WNbTa₂S₈ (space group #187), neutral point defect Nb_Ta, 36-atom simulation cell, with respect to the elemental phases by HSE06+D3(BJ) (remark: doubtful: it includes the strain energy of another functional's geometry) -> ΔEf 0.06 eV